Computed values

DFT (r2SCAN) predicts that interstitial Na in Cu2O in Pn-3m (remark: a lower state may be missing) has a number of unpaired electrons in the +1 charge state of 0.0, a number of unpaired electrons in the 0 charge state of 1 and an on-site magnetic moment of Na in the 0 charge state, integrated over the PAW sphere of 0.00 Bohr magnetons.
rev-vdW-DF2//r²SCAN+rVV10 predicts that the reaction Al(CH3)3(g) → Al(CH3)2* + CH3* (dissociative adsorption; Al(CH3)2 goes to the As atom and CH3 to the Ga atom) at two bonded surface atoms (bare Ga and bare As) on clean GaAs(110) surface (surface supercell of 1.35 nm²) (remark: r2SCAN+rVV10 missed its lab check on barriers) has an activation energy from the adsorbed state of 0.24 eV, a saddle-point energy relative to the separated reactants of -0.69 eV and a reverse activation energy of 0.35 eV.
transition-state theory on rev-vdW-DF2//r²SCAN+rVV10 predicts that the reaction Ru(dmbd)(CO)3 → Ru(dmbd)(CO)2* + CO* (Ru(dmbd)(CO)3 = tricarbonyl(2,3-dimethylbutadiene)ruthenium) at a full inhibitor layer of acetic acid (bound by AcOH → C2H3O2* + ½ H2; 5.6 per nm²), less one molecule per cell, on bare TiN(100) (1.78 nm² cell, gas at 10 Pa) (remark: not checked against measurements; its electronic state is in doubt; no saddle was found; the products lie above the transition state; with estimated vibrations) has a log10 of the site-normalized forward reaction rate in s⁻¹ at 250 °C, treating the reaction as irreversible of -6.4.
r²SCAN+rVV10 predicts that the reaction P-O + NH3 → P-NH2 + H-O of one molecule with one P-O bond in borophosphosilicate glass (Si28B6P4O75, B:P:Si = 3:2:14) (TS for a single representative bond with d(P–O) = 1.56 Å, ∠P–O–Si = 151°, attacked P bonded to 4 O, leaving O to 1 P + 1 Si) (remark: the glass is a bond-switching model; the highest of 2 saddles; the H passes by way of another atom; a higher saddle may lie on the way) has an imaginary frequency (rest of the glass fixed) of 1278 cm^-1, a P(attacked)–O(leaving) distance of 1.59 Å, a P–N distance (attacked atom to the molecule's N) of 1.92 Å, an interatomic distance between the reacting molecule's N and the migrating H of 1.32 Å and a distance between the leaving O and the transferred H of 3.01 Å.
DFT (r2SCAN) predicts that a single Ru impurity in organosilicate low-k glass (SiCOH) with one methyl group for each three Si (in the +1 charge state, mean over the most stable site of each cell) (remark: the glass is a bond-switching model) has a QTAIM charge of Ru of 0.78 e and a total spin moment M_tot of 3 Bohr magnetons.
optB88-vdW//r²SCAN+rVV10 gives the reaction O-H* + MoO2Cl2 → O-MoO2Cl* + HCl at a full inhibitor layer of (dimethylamino)trimethylsilane (bound by SiMe3(NMe2) + H* → SiC3H9* + C2H7N; 2.7 per nm²), less one molecule per cell, on amorphous WO3 with 4.1 OH per nm² (a model of tungsten's native oxide) (1.46 nm² cell) (remark: not checked against measurements; one patch of a glass that a learned potential made) an ETS − E(separated reactants) of 0.58 eV, an activation barrier from the adsorbed state of 1.40 eV, a change in transition-state energy on inhibition, inhibited minus uninhibited, most favourable site on each surface of 0.86 eV, a reaction energy from the separated reactants to the adsorbed products of 0.19 eV and a net reaction energy with reactants and products at infinite separation of 0.55 eV.
ωB97M-V//ωB97X-D3(BJ) gives the electron-induced heterolytic cleavage TiH2Cl2 → TiHCl2⁺ + H⁻ in the gas phase (remark: not checked against measurements; a ground state's spin is unsure) a thermochemical threshold at 0 K of 10.19 eV.
PBE0-D3(BJ)//ωB97X-D3(BJ) predicts that gaseous Ag(Me-amd) (name: (N,N'-dimethylacetamidinato)silver) (remark: not checked against measurements) has an ionisation energy (vertical) of 6.70 eV, an adiabatic ionization energy of 6.53 eV, an EA_v of 0.59 eV, an EA (adiabatic, to the rearranged anion) of 0.96 eV and an anion VDE (rearranged anion structure) of 1.60 eV.
r²SCAN+rVV10 predicts that the reaction GeH4(g) + H* → GeH3* + H2(g) (exchange with a surface group; the molecule's Ge atom gives one of its own H atoms to the leaving group, and takes the surface's) at a surface Si atom on H-covered Si0.5Ge0.5(001)-(2×1) under −2.0% epitaxial strain, commensurate with Si (surface supercell of 2.36 nm²) (remark: not checked against measurements; one random arrangement of the alloy) has an adsorption energy before reaction (negative if bound) of -0.20 eV, a net reaction energy including product desorption, from separated reactants to separated products of -0.31 eV, a reaction energy excluding product desorption (separated reactants to adsorbed products) of -0.33 eV and an energy of desorption of the gaseous product of 0.03 eV.
ωB97M-V/SMD//B3LYP-D4 gives the aqueous cleavage of the Si-Si bond of SiH3-SiH3 (a cluster model of silicon) by F⁻ (extra explicit waters: 3, etchant: 1 M, mechanism: associative) (remark: this method missed its lab check; no saddle was found, so a constrained structure stands in for it) a second-transition-state electronic energy ΔE measured from the isolated reactants (Si–Si bond scission) of 30.8 kJ mol⁻¹ and an electronic energy of the third transition state (formation of the Si–O bond) with respect to the isolated reactants of 35.0 kJ mol⁻¹.
DD-r²SCAN gives interstitial O in rutile SnO2 in P42/mnm (in its lowest form at each charge) (remark: not checked against measurements) an E(+1/0) - E_VBM of 1.39 eV, a linear pressure coefficient of ε(+1/0) − E_VBM of -15 meV/GPa and a pressure coefficient of EC − ε(+1/0) of 69 meV/GPa.
DFT (PBEsol) predicts that the Si adatom on YSi(110) (CrB prototype, Si-terminated) (without reconstruction, thermodynamically most stable termination) (remark: not checked against measurements; uses lower magnetic states in which it wasn't relaxed; this ideal face wouldn't be stable in equilibrium) has an effective formation energy (stoichiometric bulk reference, 300 °C) of 0.33 eV.
one-shot HSE06 on r²SCAN+rVV10 orbitals and geometries predicts that a free-standing (-111) slab of monoclinic (P21/c) ZrO2 with 5 cation layers (adsorbate: O as peroxide, atoms added per face per cell: 1, cell area: 44 Å²) (remark: not checked against measurements; the k-mesh can miss a band edge) has a mean ionization potential (IP) of the top and bottom surfaces of 8.05 eV, a mean electron affinity of the two faces of 2.71 eV and a theoretical bandgap energy (counting any surface states) of 5.3 eV.
PBEsol ΔSCF on r²SCAN+rVV10 geometries predicts that a Hf atom (in C8H13HfO; bonded to O and 6 C, and to O of the surface) of the adsorbed product of the step O-H* + Hf(MeCp)2Me(OMe) → O-Hf(MeCp)Me(OMe)* + MeCpH on α-cristobalite SiO2(101) with 4.9 single silanols per nm² (coverage 0.61 per nm²) (remark: its lab check passed, but had no case like this; its calibration, in a metal, may not carry over; the product may have lower forms; less sure for a transition metal in a compound) has a Hf 4f7/2 BE (vs. E_vac of the adsorbate-free surface, one-point calibration to experiment) of 21.26 eV.
rev-vdW-DF2 gives Al–Cl scission in adsorbed Al(CH3CH(CH2)CH3)3Cl yielding surface-bound Al(CH3CH(CH2)CH3)3 and Cl fragments on Al/Co-terminated CoAl(110) (remark: this method missed its lab check; the program warned about an electronic state; the barrier may be too low, as DFT didn't follow the whole path) a reaction barrier measured from the adsorbed reactant of 0.23 eV.
ωB97M-V//ωB97X-D3(BJ) gives the gas-phase dissociation GaEt2Cl⁺ → GaEt2⁺ + Cl (remark: not checked against measurements) a fragmentation energy at 0 K of 1.75 eV.